Calculated properties

Calculations on MgZnO₂ (Pmc21) with Sn replacing 12.5% of the Mg atoms, i.e. 2.6×10²¹ Sn atoms per cm³ (ordered alloy supercell, periodic charge-neutral doping, pristine r2SCAN lattice constants, SOC not included) with r2SCAN meta-GGA (remark: not checked against measurements; the host is distorted throughout the cell) yield a calculated second-lowest gap impurity band, mean position relative to the valence band maximum of 1.45 eV, a calculated bottom of the second-lowest impurity band in the gap above the valence band edge of 0.97 eV, a calculated upper edge of the second-lowest dopant-induced band in the band gap above the valence-band maximum of 1.61 eV, a fractional occupancy of the second-lowest impurity band within the band gap of 100 %, a fraction of the second-lowest impurity band in the gap localized on Sn of 30 % and a localization on the atoms neighbouring Sn of the second-lowest in-gap impurity band of 52 %.